Pd2CsO3 in No. 166
functional: r2SCAN
κL along the highest-κ direction at 300 K (r2SCAN, BTE): 8.65 W/m·K

RbGeIO6 in No. 149
functional: r2SCAN
κL along the highest-κ direction at 300 K (r2SCAN, BTE): 8.51 W/m·K

In3AsSe6 in P-1
functional: r2SCAN+rVV10
κL along the highest-κ direction at 300 K (r2SCAN, BTE): 1.33 W/m·K

LiNO3 in R-3c
functional: r2SCAN+rVV10
κL along the highest-κ direction at 300 K (r2SCAN, BTE): 3.78 W/m·K

CdCu2SiS4 in No. 121, temperature: 300
functional: r2SCAN+rVV10
κL along the highest-κ direction at 300 K (r2SCAN, BTE): 4.93 W/m·K
average lattice thermal conductivity κL at 300 K without isotope scattering (Boltzmann transport equation, r2SCAN): 4.61 W/m·K
r2SCAN BTE 4ph share of heat-carrying phonon scattering at T = 300 K: 18.0 %
κ-weighted median phonon MFP (r2SCAN, BTE, 300 K): 145.1 nm
phononic thermal conductivity κph parallel to the crystallographic a axis at 300 K from the BTE at the r2SCAN level: 4.93 W/m·K
component of the lattice thermal conductivity tensor along b at 300 K (DFT-r2SCAN, BTE): 4.93 W/m·K

MgAg2GeSe4 in No. 82
functional: r2SCAN
κL along the highest-κ direction at 300 K (r2SCAN, BTE): 0.54 W/m·K

SnGa4Sb2Te in No. 121
functional: r2SCAN+rVV10
κL along the highest-κ direction at 300 K (r2SCAN, BTE): 14.89 W/m·K

ThSrBa2Te7 in No. 44
functional: r2SCAN+rVV10
κL along the highest-κ direction at 300 K (r2SCAN, BTE): 0.63 W/m·K